[r2SCAN+U] NiPtCrO6 in P-31c: DOS at EF = 0.33 per eV per atom
[r2SCAN] Li2MnSbSe4 in P2/m: DOS at EF = 0.42 per eV per atom
[r2SCAN] Ir₂CoTi₃ in Cmmm: DOS at EF = 0.41 per eV per atom
[r2SCAN] Ga₄AuPt₂ in C2/m: DOS at EF = 0.34 per eV per atom